DFT results

Ti4Zr (I4/m)
functional: r2SCAN meta-GGA
ρ_calc: 5.078 g cm⁻³
⟨dNN⟩: 2.863 angstrom
a-axis length: 6.643 angstrom
unit-cell edge length c: 4.189 angstrom
⟨dNN⟩ (Ti site, 12-fold coordination): 2.963 angstrom

Pd3Pt5B4 (Cm)
functional: r2SCAN meta-GGA
ρ_calc: 14.29 g cm⁻³
⟨dNN⟩: 2.127 angstrom
a-axis length: 8.877 angstrom
unit cell dimension b: 6.450 angstrom
unit-cell edge length c: 6.927 angstrom
β (conventional cell): 128.4 deg

Y3Lu3Al2O2 (Fmmm)
functional: r2SCAN meta-GGA
ρ_calc: 7.230 g cm⁻³
⟨dNN⟩: 2.502 angstrom
a-axis length: 9.107 angstrom
unit cell dimension b: 9.334 angstrom
unit-cell edge length c: 9.484 angstrom
average nearest-neighbor distance around Y (CN = 2): 2.382 angstrom

Ba2LuAgO4 (P4/mmm)
functional: HSE06 hybrid DFT
ρ_calc: 6.584 g cm⁻³
⟨dNN⟩: 2.263 angstrom
a-axis length: 4.283 angstrom
unit-cell edge length c: 8.544 angstrom
⟨dNN⟩ (Lu site, 6-fold coordination): 2.182 angstrom

K2Na2GeO4 (C2/m)
functional: HSE06 hybrid DFT
ρ_calc: 3.312 g cm⁻³
⟨dNN⟩: 2.127 angstrom
a-axis length: 12.22 angstrom
unit cell dimension b: 3.261 angstrom
unit-cell edge length c: 8.392 angstrom
β (conventional cell): 128.6 deg

Y2Zr2ZnCd3 (I4mm)
functional: r2SCAN meta-GGA
ρ_calc: 6.928 g cm⁻³
⟨dNN⟩: 3.032 angstrom
a-axis length: 5.023 angstrom
unit-cell edge length c: 14.49 angstrom
average nearest-neighbor distance around Zn (CN = 9): 3.095 angstrom
average nearest-neighbor distance around Cd (CN = 9): 3.137 angstrom

LiTaS3 (R3c)
functional: r2SCAN meta-GGA
ρ_calc: 4.925 g cm⁻³
⟨dNN⟩: 2.365 angstrom
a-axis length: 6.280 angstrom
unit-cell edge length c: 16.82 angstrom
⟨dNN⟩ (S site, 4-fold coordination): 2.518 angstrom

TaWC (Cm)
functional: r2SCAN meta-GGA
ρ_calc: 15.98 g cm⁻³
⟨dNN⟩: 2.126 angstrom
a-axis length: 5.290 angstrom
unit cell dimension b: 9.163 angstrom
unit-cell edge length c: 4.847 angstrom
β (conventional cell): 90.03 deg

NbMoSe3Te (P3m1)
functional: r²SCAN+D3(BJ)
ρ_calc: 6.839 g cm⁻³
⟨dNN⟩: 2.595 angstrom
a-axis length: 3.441 angstrom
unit-cell edge length c: 13.11 angstrom
⟨dNN⟩ (Nb site, 6-fold coordination): 2.593 angstrom

Li2TiTeO6 (R3)
functional: r2SCAN meta-GGA
ρ_calc: 4.430 g cm⁻³
⟨dNN⟩: 1.936 angstrom
a-axis length: 5.108 angstrom
unit-cell edge length c: 14.20 angstrom
average nearest-neighbor distance around Li (CN = 6): 2.200 angstrom

ScNbMn2 (P4/mmm)
functional: r2SCAN meta-GGA
ρ_calc: 5.828 g cm⁻³
⟨dNN⟩: 2.772 angstrom
a-axis length: 3.262 angstrom
unit-cell edge length c: 6.634 angstrom
⟨dNN⟩ (Sc site, 8-fold coordination): 3.003 angstrom

VAuGa (P-62m)
functional: r2SCAN meta-GGA
remark: not the ground state
ρ_calc: 10.84 g cm⁻³
⟨dNN⟩: 2.653 angstrom
a-axis length: 7.379 angstrom
unit-cell edge length c: 3.096 angstrom
⟨dNN⟩ (Au site, 11-fold coordination): 2.792 angstrom